## BaF7TiZn (P21/c)
HSE06 results
sizes of the largest moments within atomic spheres (Ti): 0.69 μB

## AgCuF3 (P-1)
HSE06 results
sizes of the largest moments within atomic spheres (Cu): 0.82 μB